At the RPBE level, Ba3Ti2PbO9 [Cmmm] shows a hole mass (harmonic mean over directions) of 1.462 m_e.

At the DFT-PBEsol level, tetragonal Ba₃ZrTi₂O₉ [P4mm, No. 99] (under 5 GPa) (remark: doubtful) shows a hole mass (harmonic mean over directions) of 1.235 m_e.

At the MS2 level, Cs2SnBr3I3 [Fmm2] (+3% shear strain between [001] and [010]) (remark: doubtful) shows a hole mass (harmonic mean over directions) of 0.742 m_e.

At the DFT-PBE level, Zn2SnGeO6 [R3] (-1.5% biaxial strain in the (0001) plane) shows a hole mass (harmonic mean over directions) of 2.470 m_e, an energy relative to the unstrained cell of 5.804 meV/atom and a mean in-plane stress, positive in tension of -5.846 GPa.